1. otherwise H-saturated diamond(001)-2×1 slab, reaction SiH2(g) → SiH2* (addition to dangling bonds; the Si atom bridges the two sites) at the two atoms of one dimer (bare C and bare C), surface supercell of 1.01 nm²: r²SCAN+rVV10 (remark: a structure isn't fully relaxed) ΔZPE of reaction (separated reactants → product) 0.18 eV
2. In-Ga-Zn oxide (amorphous, 1:1:2 metal atomic ratio), Zn atom (bonded to 4 O at 1.95 to 2.03 Å), defect-free, melt-quenched sample 8: LAK on r²SCAN geometries (remark: such values missed their lab check; a learned potential made the glass) C_Q(⁶⁷Zn) -12.4 MHz
3. H-covered Ge(110) surface, apart from the reacting sites, reaction AsH2* + H* → AsH* + H2(g) (elimination from an adsorbed fragment; the group's H leaves with the other site's H) at two bonded surface atoms (Ge-AsH2 and Ge-H), surface supercell of 1.36 nm²: HSE06-D3(BJ)//r²SCAN+rVV10 (remark: not checked against measurements) barrier height 1.81 eV, overall energy barrier including desorption (largest rise from any state to a later one) 1.81 eV
4. pristine monoclinic HfO<sub>2</sub>(001), surface Hf atom (bonded to 5 O and H; 0.8 Å below the adsorbate-free surface's top heavy atom; one of 2 alike) beside reacted trisilylamine (split into H8NSi3 (on Hf and O) and H (on Hf)), areal coverage of 0.95 per square nanometer: r²SCAN ΔSCF on r²SCAN+rVV10 geometries (remark: its lab check passed, but had no case like this; the surface is metastable, as it has a lower form; other products may be lower; less sure for a transition metal in a compound) Hf 4f7/2 binding energy shift relative to the substrate peak 0.01 eV, Hf 4f7/2 core-level shift excluding final-state screening, relative to the same line of the substrate -0.03 eV, final-state term of ΔE<sub>B</sub>(Hf 4f7/2) relative to the substrate peak 0.04 eV
5. beta-Ga2O3 in C2/m, Ir on Ga's site, on the Ga site with 6 O neighbours at a mean 2.00 Å, net spin 2 μB at charge +2 and 1 μB at charge +1: HSE06 hybrid DFT (remark: such barriers missed their lab check, and real ones can be far lower) classical electron capture barrier at charge +2 from the configuration coordinate diagram 1.77 eV, Marcus electron-capture barrier, q = +2 1.85 eV
6. In-Ga-Zn oxide (amorphous, 1:2:1 metal atomic ratio), O atom (bonded to 2 In and 1 Ga; 3.01 Å from the defect) at interstitial H (charge -1; as H on metal; nearest metals Ga at 1.6 Å, Zn at 2.2 Å, Zn at 2.6 Å, Ga at 3.1 Å and Ga at 3.2 Å): r2SCAN meta-GGA (remark: not checked against measurements; a learned potential made the glass; usually not the lowest form at this charge; includes a lasting rearrangement of the glass; without the cell's charged background, about 0.2 eV higher per unit of positive charge; with the core hole its sign may differ) initial-state O 1s core-level binding energy shift relative to the O average in the defect-free film -0.32 eV, initial-state O 1s core-level shift (CLS) from the same atom's binding energy in the pristine structure 0.17 eV
7. cubic ordered Ga<sub>0.75</sub>Al<sub>0.25</sub>P in P-43m, substitutional rhenium on the gallium site, ordered phase of the alloy: DD-RSH-CAM (remark: spin-orbit coupling matters here, and is left out; less sure for a partly filled d or f shell) transition level ε(+/0) measured from the VBM 0.65 eV, transition level ε(+/0) measured down from the CBM 1.72 eV, transition level ε(0/-) measured from the VBM 1.96 eV, transition level ε(0/-) measured down from the CBM 0.41 eV
8. MoHCp2Cl adsorbed on Mo(110): rev-vdW-DF2 (remark: an adsorbate's ring lies on the surface, and has nearly left its metal; some starts fell apart, so it may be short-lived) shortest Mo(adsorbate)–Mo(surface) bond length 2.46 angstrom, shortest C-Mo distance (adsorbate C, surface Mo) 2.17 angstrom, shortest Cl-Mo distance (adsorbate Cl, surface Mo) 2.54 angstrom, shortest H-Mo distance (adsorbate H, surface Mo) 1.88 angstrom, longest Mo–C bond in the adsorbed species 2.43 angstrom, d<sub>max</sub>(C-C) within the adsorbate 1.52 angstrom
9. gaseous SnCl3(acac), name: (acetylacetonato)trichlorotin: G0W0@ωB97X-D3(BJ)//ωB97X-D3(BJ) (remark: not checked against measurements) electron binding energy of occupied level 8, numbered downward from the highest with degenerate levels taken together 12.4 eV, electron binding energy of occupied level 9, numbered downward from the highest with degenerate levels taken together 12.8 eV, electron binding energy of occupied level 10, numbered downward from the highest with degenerate levels taken together 13.2 eV, electron binding energy of occupied level 11, numbered downward from the highest with degenerate levels taken together 13.6 eV, electron binding energy of occupied level 12, numbered downward from the highest with degenerate levels taken together 14.4 eV, electron binding energy of occupied level 13, numbered downward from the highest with degenerate levels taken together 14.7 eV
10. β-Si<sub>3</sub>N<sub>4</sub>(0001) surface with 6.0 NH<sub>2</sub>/nm² and 6.0 NH/nm², reaction N-SiH2(NHtBu)* + H → N-SiH2* + tBuNH2 (ligand's removal by a hydrogen atom; following N-H* + SiH2(NHtBu)2 → N-SiH2(NHtBu)* + tBuNH2; the grafted Si is bonded to one NH of the surface), simulation cell of area 1.50 nm²: RPBE//r²SCAN+rVV10 (remark: not checked against measurements) overall reaction energy ΔE (isolated reactants → isolated products) -0.92 eV
11. clean w-ZnO(10-10), reaction ZnEt* → Zn* + Et* (further dissociation; following ZnEt2 → ZnEt* + Et*; the grafted Zn is bonded to one O of the surface), surface supercell of 1.34 nm²: HSE06-D3(BJ)//r²SCAN+rVV10 (remark: not checked against measurements; a lower path may exist) barrier height 2.34 eV, E<sub>a</sub>,rev 0.11 eV
12. amorphous In-Zn-O with In:Zn = 1:3, Zn atom (bonded to 4 O at 1.92 to 2.11 Å), defect-free, melt-quenched sample 5: LAK on r²SCAN geometries (remark: such values missed their lab check; a learned potential made the glass) C_Q(⁶⁷Zn) 24.4 MHz